Simulation summary

[r²SCAN] Sn3GeC4 (space group P-43m): crystal density = 6.599 g/cc, average nearest-neighbor distance ⟨d_NN⟩ = 2.081 angstrom, cell parameter a = 4.932 angstrom, average distance from Ge to its 4 nearest neighbors = 2.024 angstrom, average distance from C to its 4 nearest neighbors = 2.138 angstrom